| formula | space group | case | method | remark | result |
|---|---|---|---|---|---|
| quartz (O2Si) | No. 154 | interstitial hydrogen complexed with boron incorporated on the silicon sublattice (H_i–B_Si), total magnetic moment 1 μB for q = -1 and 0 μB for q = -2 | DFT-r2SCAN | one charge is never the lowest (negative U); it has rearranged away from the named sites; the pair isn't bound at some charges | mass-weighted lattice relaxation ΔQ between the -1 and -2 charge states 4.20 amu^½ Å; maximum ionic displacement between the -1 and -2 charge states 0.63 Å |
| OH⁻-induced rupture of the Si–C bond of Si(OH)3-CH2SiH3 (a molecular model of SiC or SiCO) in aqueous media | - | no further explicit waters, etchant at 1 mol/L, associative path | B3LYP-D4/C-PCM | this method missed its lab check; with so few waters the separated reactants lie too high, so the etchant seems too reactive | Gibbs free energy increase at 25 °C between the two points that define the ωB97M-V barrier 112.0 kJ mol⁻¹ |
| Al on In's site near the interface of amorphous Al2O3 on amorphous In3GaZn2O8 | - | 6.6 Å into the amorphous In3GaZn2O8 from interface 1 | DFT-r2SCAN | one site in one model; shallow levels aren't counted | charge state stable throughout the band gap of amorphous In3GaZn2O8 0.00 e |
| AlNi | No. 221 | vacancy-mediated platinum diffusion, Al-site substitutional–vacancy pair, vacancy also on the Al site | DFT-r2SCAN | this method missed its lab check; an upper bound | Q at fixed vacancy concentration 2.03 eV |
| InGaZnO4 in a low-density amorphous state at 4.75 g/cm³ | - | O atom (neighbours Zn at 1.94 Å (which has 4 O), Zn at 1.95 Å (4 O), In at 2.03 Å (5 O); 2.83 Å from the defect) at an O vacancy holding one H (charge -1; as H on metal; the missing O was bonded to 1 In, 1 Ga and 1 Zn; nearest metals Zn at 1.6 Å, Ga at 2.0 Å, In at 2.5 Å, Ga at 3.2 Å and Zn at 3.7 Å) | HSE06 ΔSCF on r2SCAN geometries | not checked against measurements; a learned potential made the glass; metals trap two of the electrons, and in HSE06 such forms are almost never as stable as charge +1; without the cell's charged background, about 0.2 eV higher per unit of positive charge | EB(O 1s) − ⟨EB(O 1s, defect-free film)⟩ -1.03 eV |
| pair of neutral Be and O atoms in vacuum | - | μ < 0 if O is δ−, lowest-energy electronic solution found | scalar-relativistic r2SCAN | - | net electric dipole at a pair distance of 0.05 Å 0.26 D; net electric dipole at a pair distance of 0.07 Å 0.45 D; net electric dipole at a pair distance of 0.1 Å 0.53 D; net electric dipole at a pair distance of 0.125 Å 0.40 D; net electric dipole at a pair distance of 0.15 Å 1.26 D; net electric dipole at a pair distance of 0.2 Å 5.68 D |
| hydrogen-covered Si(001) with a (2×1) reconstruction | - | reaction SnCl2(g) + H* → SnHCl2* (insertion in a surface bond) at a surface Ge atom next to Si, calculated in a cell of 2.36 square nanometers | transition-state theory on HSE06-D3(BJ)//r2SCAN+rVV10 with a CCSD(T) cluster correction | not checked against measurements | log10 surface reaction rate constant (s⁻¹, from the adsorbed state, 800 °C) 5.6; log10 surface reaction rate constant (s⁻¹, from the adsorbed state, 1000 °C) 6.7 |
| amorphous ZrO2 | - | reaction Zr-O + HCl → Zr-Cl + H-O of one molecule with one Zr-O bond, at one 2.18 Å bond picked as typical, with the attacked Zr bonded to 7 O, and the leaving O to 3 Zr at angles of 102° and 103° to the bond, before the molecule comes | r2SCAN+rVV10 | a learned potential made the glass | net Bader charge of the zirconium atom under attack 2.66 e; q_Bader(leaving O) -1.29 e |
| the gas-phase dissociative electron attachment e⁻ + CuCl(N2) → Cu(N2)⁻ + Cl | - | - | CCSD(T)//ωB97X-D3(BJ) | not checked against measurements | 0 K thermochemical threshold energy 3.68 eV |
| pair of neutral Xe and Os atoms in vacuum | - | μ < 0 if Os is δ−, lowest-energy electronic solution found | scalar-relativistic r2SCAN | - | net electric dipole at a pair distance of 2.6 Å -3.10 D; net electric dipole at a pair distance of 2.8 Å -2.69 D; net electric dipole at a pair distance of 3 Å -2.23 D; net electric dipole at a pair distance of 3.25 Å -1.67 D |
| chlorine substituting for oxygen in amorphous In2O3 | - | O site, originally CN = 4 with r(O–In) = 2.05, 2.11, 2.20, 2.23 Å | DD-PBE0 | a learned potential made the glass; not checked against measurements; one site in one model | ΔE for filling V_O with ½Cl2 (q = 0 → +1, EF = E_CBM, negative if favorable) -1.03 eV; ΔE for filling V_O with ½Cl2 (q = +2 → +1, EF = E_CBM, negative if favorable) -1.33 eV |
| pair of neutral Ar and Ta atoms in vacuum | - | lowest-lying state found, central collision (b = 0), energy in the centre-of-mass frame | scalar-relativistic r2SCAN | not checked against measurements; lacks spin-orbit coupling, which matters here | minimum internuclear distance at a collision energy of 1 eV 2.236 Å; minimum internuclear distance at a collision energy of 3 eV 1.962 Å; minimum internuclear distance at a collision energy of 10 eV 1.667 Å; minimum internuclear distance at a collision energy of 30 eV 1.386 Å; minimum internuclear distance at a collision energy of 100 eV 1.083 Å |